DFT results

r2SCAN+U run on MnF3 [C2/c] finished: ΔV/V0 on Li insertion = 7.8 %, V_avg for Li intercalation = 4.08 V, mean binding energy of lithium in the interstices = 4.08 eV atom⁻¹, lithium atoms accommodated per host formula unit = 0.5, energy above competing phases after full Li insertion = 29 meV/atom
r2SCAN+U run on CuNi₄O₈ [No. 8] finished: ΔV/V0 on Li insertion = 9.7 %, V_avg for Li intercalation = 3.61 V, mean binding energy of lithium in the interstices = 3.61 eV atom⁻¹, lithium atoms accommodated per host formula unit = 2, energy above competing phases after full Li insertion = 80 meV/atom
r2SCAN+U run on Mn3CrO8 [C2/m] finished: ΔV/V0 on Li insertion = 5.1 %, V_avg for Li intercalation = 2.86 V, mean binding energy of lithium in the interstices = 2.86 eV atom⁻¹, lithium atoms accommodated per host formula unit = 1, energy above competing phases after full Li insertion = 87 meV/atom
r2SCAN+U run on Ag2CrF6 [C2/m] finished: ΔV/V0 on Li insertion = 1.9 %, V_avg for Li intercalation = 4.72 V, mean binding energy of lithium in the interstices = 4.72 eV atom⁻¹, lithium atoms accommodated per host formula unit = 1, energy above competing phases after full Li insertion = 48 meV/atom